Simulation summary

compound, case, theory, remark, "base-10 log of the elementary-step rate constant, in s⁻¹, from the adsorbed initial state at 100 °C", "base-10 log of the elementary-step rate constant, in s⁻¹, from the adsorbed initial state at 200 °C", "base-10 log of the elementary-step rate constant, in s⁻¹, from the adsorbed initial state at 300 °C", "base-10 log of the elementary-step rate constant, in s⁻¹, from the adsorbed initial state at 400 °C"
α-cristobalite SiO2(101) with 4.9 single silanols per nm², "reaction In-O-H* + Zr(NMe2)4 → In-O-Zr(NMe2)3* + HNMe2 (next cycle's ligand exchange; following O-H* + InMe3 → O-InMe2* + CH4 and then O-InMe2* + H2O → O-InMe(OH)* + CH4 and then O-InMe(OH)* + H2O → O-In(OH)2* + CH4; the grafted In is bonded to one O and one OH of the surface), 1.63 nm² cell", transition-state theory on HSE06-D3(BJ)//r2SCAN+rVV10, r2SCAN+rVV10 missed its lab check on barriers; a barrierless path may exist; a lower path may exist; the products lie above the transition state; the starting surface has a lower form, 7.0, 7.9, 8.6, 9.0